Calculated properties

optB88-vdW on rev-vdW-DF2 geometries run on clean Al(111), ordered monolayer of the carboxylic acid C7H5F9O2 (R-COOH → RCOO* + ½ H2, R = 1H,1H,2H,2H-perfluorohexyl), packing density 2.9 molecules/nm², 1 per supercell (remark: not checked against measurements; noisy by about 0.05 eV) finished: bare-surface work function Φ_0 = 4.20 eV